1. WMoGe2Si2 [C2/m, monoclinic]: PET-OMat-S (machine-learned potential) lowest optical phonon at the zone centre (negative if imaginary) 135.6 cm⁻¹
2. In2Ga3PAs4 [R3m, rhombohedral]: GGA-PBEsol lowest optical phonon at the zone centre (negative if imaginary) 36.67 cm⁻¹
3. Zn2PI [R3m]: PBE+D3(BJ) lowest optical phonon at the zone centre (negative if imaginary) 45.55 cm⁻¹
4. CoCuSbAs [P3m1]: MACE-MPA-0 (machine-learned potential) lowest optical phonon at the zone centre (negative if imaginary) 84.76 cm⁻¹
5. Li2GaAlO4 [C2/m, monoclinic]: MACE-MPA-0 (machine-learned potential) lowest optical phonon at the zone centre (negative if imaginary) 219.9 cm⁻¹
6. Zn3SeTe2 [Imm2, orthorhombic]: GGA-PBEsol lowest optical phonon at the zone centre (negative if imaginary) 48.13 cm⁻¹
7. NiCuAl2 [Imm2]: PET-OMat-S (machine-learned potential) lowest optical phonon at the zone centre (negative if imaginary) 135.8 cm⁻¹
8. ordered Ta0.5Nb0.5C [P-6m2, hexagonal]: GGA-PBEsol lowest optical phonon at the zone centre (negative if imaginary) 118.2 cm⁻¹
9. SnPtS4 [P2/m, monoclinic]: PET-MAD-S 1.6+D3(BJ) (machine-learned potential) lowest optical phonon at the zone centre (negative if imaginary) 102.1 cm⁻¹
10. Ga2Al3PSb4 [R3m]: GGA-PBEsol lowest optical phonon at the zone centre (negative if imaginary) 36.21 cm⁻¹
11. V2NbTa2C5 [Immm, orthorhombic]: SevenNet-l3i5 (machine-learned potential) lowest optical phonon at the zone centre (negative if imaginary) 89.83 cm⁻¹
12. GaAl4As3Sb2 [R3m, rhombohedral]: PET-OMat-S (machine-learned potential) lowest optical phonon at the zone centre (negative if imaginary) 37.61 cm⁻¹